DFT-LDA run on polar Pca2₁ phase of ZrO₂ with 6.25 cat.% Ga and F on 3.12% of anion sites, σ = 0, Zr₃₀Ga₂O₆₂F₂ SQS (one configuration), monodomain, direction 1 = longest axis, direction 3 = +P defined from the fluorite structure (remark: not checked against measurements) finished: elastic stiffness coefficient c11 (Voigt notation) = 360 GPa, elastic stiffness coefficient c22 (Voigt notation) = 380 GPa, elastic stiffness coefficient c33 (Voigt notation) = 381 GPa, elastic stiffness coefficient c23 (Voigt notation) = 132 GPa, elastic stiffness coefficient c13 (Voigt notation) = 117 GPa, elastic stiffness coefficient c12 (Voigt notation) = 143 GPa